{"compound": "FrK2NbO4", "space_group": "I-42m", "system": "(100) surface, 9.7 Å film", "method": "PET-MAD-S 1.6 (machine-learned potential)", "E_surf [J/m²]": 0.40}
{"compound": "Rb2VSe5 (001)", "space_group": "C2", "system": "4.9 Å thick film", "method": "DFT-PBEsol", "remark": "not the ground state", "total magnetic moment per atom [μ_B/atom]": 0.12}
{"compound": "PtPdCu2 (110)", "space_group": "Fm-3m", "system": "8.4 Å thick film", "method": "EAM (force field)", "E_surf [J/m²]": 1.81}
{"compound": "Ba4SrAu", "space_group": "P2_1/m", "method": "DFT-PBEsol", "V/N [Å^3/atom]": 49.7}
{"compound": "YIr2GaSi (100)", "space_group": "P4/nmm", "system": "4.1 Å thick film", "method": "r²SCAN+SOC", "computed electronic band gap [eV]": 0.00}
{"compound": "Rb2AcLaS4", "space_group": "P2/m", "system": "As on the S site (next to 2 Ac, 1 La and 3 Rb), 1/16 substitution", "method": "DFT-HSE06", "remark": "doubtful: it includes the strain energy of another functional's geometry", "substitution energy [eV]": 3.30}
{"compound": "Ba2MgGa3Al4", "space_group": "P-4m2", "system": "neutral Al vacancy (site 2 of 3), 30-atom cell, from the pure elements", "method": "PET-OMat-S (machine-learned potential)", "defect formation energy [eV]": 0.82}
{"compound": "TiAl5", "space_group": "C2/m", "method": "DFT-r2SCAN", "V/N [Å^3/atom]": 16.0}
{"compound": "Ba3SrNb2O9", "space_group": "P-3m1", "method": "DFT-PBEsol", "bulk modulus [GPa]": 95}
{"compound": "hcp Ba (0001)", "system": "14.2 Å thick film", "method": "r²SCAN+D3(BJ)", "vacuum work function [eV]": 2.34, "observed": "Ba (Im-3m): work function 2.48 eV (polycrystal, photoelectric)"}
{"compound": "ordered Zr0.5Ti1.5NbSb", "space_group": "I4mm", "method": "r²SCAN+SOC", "density of states N(E) averaged over approximately E_F ± 0.4 eV [states/eV per atom]": 0.734, "formation energy referenced to the P4/mmm phases of Ti2NbSb and Zr2NbSb [meV atom⁻¹]": 26.44}
{"compound": "In2Ga3BAs6", "space_group": "Pmm2", "system": "neutral In vacancy (site 1 of 2), supercell of 24 atoms", "method": "DFT-r2SCAN", "average outward displacement of the defect's nearest neighbors [Å]": -0.382, "maximum host-atom displacement [Å]": 0.495}
{"compound": "RuCoNi2 (10-10)", "space_group": "R-3m", "system": "5.9 Å thick film", "method": "optPBE-vdW", "total magnetic moment per atom [μ_B/atom]": 0.73}
{"compound": "BaPt2P", "space_group": "I41/amd", "system": "Se substituting for P, 1 in 8", "method": "SG4", "density of states N(E) averaged over approximately E_F ± 0.4 eV [states/eV per atom]": 0.322}
{"compound": "Co2P2O7", "space_group": "P2_1/c", "method": "HISS", "remark": "not the ground state", "largest local spin magnetic moment μ_spin [μ_B]": 2.723}
{"compound": "cubic V3Si", "system": "Pb on the Si site, x_Pb = 25%", "method": "vdW-DF-cx", "density of states N(E) averaged over approximately E_F ± 0.4 eV [states/eV per atom]": 1.145}
{"compound": "BeZn2STe2", "space_group": "P6_3mc", "method": "DFT-PBEsol", "V/N [Å^3/atom]": 23.0}
{"compound": "WMo2SnS8", "space_group": "Pm", "method": "r²SCAN+D3(BJ)", "E_f [eV atom⁻¹]": -0.73}
{"compound": "TeSe2", "system": "Po on the Te site in a sheet, 1/12 substitution", "method": "HSEsol", "remark": "doubtful: the cells may differ in a second way, such as a distortion that only some of them made, so their differences needn't come from the stated change", "computed widest band gap in the vicinity of the Fermi level [eV]": 1.956, "computed ε(lowest unoccupied) − ε(highest occupied) [eV]": 1.956}
{"compound": "WAs2", "space_group": "Cmc2_1", "method": "PET-OMat-S (machine-learned potential)", "remark": "without LO-TO splitting", "maximum zone-center phonon frequency (no LO-TO splitting) [cm-1]": 279}
{"compound": "Co5Pd", "space_group": "P-3m1", "system": "(10-10) surface, 8.8 Å film", "method": "DFT (LDA)", "total magnetic moment per atom [μ_B/atom]": 1.48}
{"compound": "V2CAs2", "space_group": "R-3m", "method": "mBEEF", "density of states N(E) averaged over approximately E_F ± 0.2 eV [states/eV per atom]": 0.647}
{"compound": "ordered Sc0.6Ga0.2Al0.2N", "space_group": "Imm2", "method": "DFT-HSE06", "E_f [eV atom⁻¹]": -1.44}
{"compound": "SrH4N2", "space_group": "I41/amd", "system": "(110) surface, 5.8 Å film", "method": "rSCAN", "CBM depth below vacuum [eV]": 1.63}
{"compound": "B2 TiRu", "space_group": "Pm-3m", "system": "Sc on the Ru site, x_Sc = 12.5%", "method": "BEEF-vdW", "density of states N(E) averaged over approximately E_F ± 0.4 eV [states/eV per atom]": 0.656}
{"compound": "LuLaO2 (11-20)", "space_group": "R-3m", "system": "6.7 Å thick film", "method": "WC", "vacuum work function [eV]": 1.85}
{"compound": "CrV2MoN4 (11-20)", "space_group": "P3m1", "system": "6.8 Å thick film", "method": "BEEF-vdW", "remark": "doubtful: it includes the strain energy of another functional's geometry", "E_surf [J/m²]": 2.69}
{"compound": "Na2LiSc6Nb3N12", "space_group": "Fmm2", "method": "DFT-HSE06", "remark": "doubtful", "CBM effective mass [m0]": 0.52}
{"compound": "KHBr2 (11-20)", "space_group": "P6_3/mmc", "system": "10.2 Å thick film", "method": "HSEsol", "computed direct gap E_g,dir [eV]": 5.590}
{"compound": "YbNiGa (001)", "space_group": "Pnma", "system": "7.3 Å thick film", "method": "SOGGA", "remark": "doubtful: it includes the strain energy of another functional's geometry", "E_surf [J/m²]": 1.42}
{"compound": "MgRh3In2", "space_group": "P-3m1", "system": "(10-10) surface, 15.5 Å film", "method": "DFT (LDA)", "density of states N(E) averaged over approximately E_F ± 0.2 eV [states/eV per atom]": 0.406}
{"compound": "Ti3AuH3", "space_group": "Pm-3n", "system": "Mo on the Ti site, 1/12 substitution", "method": "DFT-HSE06", "density of states N(E) averaged over approximately E_F ± 0.4 eV [states/eV per atom]": 0.297}